DFT-r2SCAN predicts that the interstitial-substitutional C-F pair, with F replacing Ru and displaced from the ideal lattice site, in Ru [P63/mmc] (96-site cell, pair separation 2.36 Å, no common host neighbours, C with 5 and F with 3 Ru neighbours) has a distance of the fluorine atom from its nominal lattice position of 0.80 Å.